{"formula": "AlGa₃Sb₂As₂", "sg": "Fmm2", "xc": "HSE06 hybrid DFT", "bulk modulus [GPa]": 62}
{"formula": "ZnCd₃S₃Te", "sg": "R3m", "xc": "vdW-DF", "bulk modulus [GPa]": 50}
{"formula": "SnHf₂S₃Te₃", "sg": "P3m1", "xc": "rVV10", "bulk modulus [GPa]": 32}
{"formula": "Al₄PAs₂Sb", "sg": "P4̄2m", "xc": "PET-OMat-S (machine-learned potential)", "bulk modulus [GPa]": 64}
{"formula": "Ga₄PAs₂Sb", "sg": "I4̄2m", "xc": "GFN1-xTB (tight binding)", "bulk modulus [GPa]": 60}
{"formula": "Cs3KS2", "sg": "P-4m2", "xc": "DFT (PBEsol)", "bulk modulus [GPa]": 16}
{"formula": "Al₆ZrTi₂", "sg": "P6/mmm", "xc": "PET-OMat-S (machine-learned potential)", "bulk modulus [GPa]": 100}
{"formula": "Hf2Ti2CN3", "sg": "Pmm2", "xc": "PET-OMat-S (machine-learned potential)", "bulk modulus [GPa]": 254}
{"formula": "SrFe2SiP", "sg": "I4mm", "xc": "DFT (PBEsol)", "bulk modulus [GPa]": 87}
{"formula": "Al₄GaBP₆", "sg": "Cm", "xc": "GFN1-xTB (tight binding)", "bulk modulus [GPa]": 79}
{"formula": "K₂CsF₃", "sg": "P3̄m1", "xc": "DFT (PBEsol)", "bulk modulus [GPa]": 30}
{"formula": "Sn₂ZrSe₆", "sg": "R3̄", "xc": "rVV10", "bulk modulus [GPa]": 34}